Relaxed structures from a DFT study of these cases:
- the etch step (*Si)2SnCl2 + Cl2(g) → (*Si)SnCl3 + *SiCl (Cl2 breaking the Sn-Si back bond; once the site has reacted with 1 Cl2; Sn in place of the reacting Si atom) on Si(100)-(2×1), with one Cl on each dimer atom
- the etch step Cl2(g) → Cl (on the site's neighbour Si and the site's own Sn) + Cl (on the site's own Sn), with the surface's Si-Sn (the named bond) parted (the first reaction of Cl2 near the Sn-Si back bond of (*Si)2SnCl2; once the site has reacted with 1 Cl2; Sn in place of the reacting Si atom) on Si(100)-(2×1), with one Cl on each dimer atom

They can include metastable forms, forms that only their symmetry keeps from distorting, and reference structures, such as a clean host or a free molecule. Many lattices were held, and may come from another functional. Learned potentials proposed many of the starting structures, and made any amorphous part.

A slab (12 Cl, 16 H, 55 Si and 1 Sn atoms), relaxed in r2SCAN+rVV10 with the first 32 atoms held:
84
Lattice="10.8715 0 0 0 10.8715 0 0 0 27.5" pbc="T T F"
H 0.81 0.81 6
H 6.24 0.8 6
H 1.91 1.91 6
H 7.35 1.91 6
H 3.52 3.52 6
H 8.96 3.52 6
H 4.63 4.63 6
H 10.07 4.63 6
H 0.8 6.24 6
H 6.24 6.24 6
H 1.91 7.35 6
H 7.35 7.35 6
H 3.52 8.96 6
H 8.96 8.96 6
H 4.63 10.07 6
H 10.07 10.07 6
Si 0 0 6.93
Si 5.44 0 6.93
Si 2.72 2.72 6.93
Si 8.15 2.72 6.93
Si 0 5.44 6.93
Si 5.44 5.44 6.93
Si 2.72 8.15 6.93
Si 8.15 8.15 6.93
Si 4.08 1.36 8.29
Si 9.51 1.36 8.29
Si 1.36 4.08 8.29
Si 6.79 4.08 8.29
Si 4.08 6.79 8.29
Si 9.51 6.79 8.29
Si 1.36 9.51 8.29
Si 6.79 9.51 8.29
Si 8.141 0.009 9.645
Si 10.854 2.745 9.633
Si 2.689 5.46 9.64
Si 0.025 8.122 9.647
Si 5.433 8.154 9.641
Si 2.735 10.862 9.633
Si 5.457 2.705 9.653
Si 8.149 5.419 9.666
Si 1.356 1.372 10.92
Si 4.064 4.093 10.925
Si 9.511 9.488 10.931
Si 6.768 6.786 10.994
Si 4.102 9.518 11.016
Si 6.814 1.366 11.066
Si 9.52 4.078 11.062
Si 1.351 6.771 11.088
Si 10.855 0.018 12.225
Si 2.732 2.727 12.245
Si 5.333 5.451 12.328
Si 8.198 8.108 12.292
Si 2.735 8.19 12.395
Si 5.476 10.835 12.422
Si 8.18 2.72 12.464
Si 10.863 5.397 12.502
Si 4.017 1.357 13.629
Si 1.328 9.591 13.631
Si 1.354 3.877 13.744
Si 6.756 4.182 13.683
Si 6.907 9.451 13.715
Si 9.552 1.253 13.755
Si 9.49 6.816 13.833
Si 4.102 6.884 13.791
Si 2.269 0.453 14.903
Si 5.396 2.736 14.899
Si 10.469 8.679 14.896
Si 0.495 2.074 14.969
Si 7.604 5.956 14.986
Si 5.958 7.727 14.958
Si 8.717 10.286 14.961
Sn 2.453 5.553 15.389
Cl 6.582 1.59 16.094
Cl 0.089 5.562 16.086
Cl 4.302 3.731 16.382
Cl 2.942 0.047 16.8
Cl 0.329 8.609 16.817
Cl 0.041 2.339 16.948
Cl 7.81 5.373 16.945
Cl 5.57 8.332 16.875
Cl 8.489 10.392 17.011
Cl 2.943 6.273 17.606
Cl 2.31 3.845 19.242
Cl 1.937 2.114 20.185
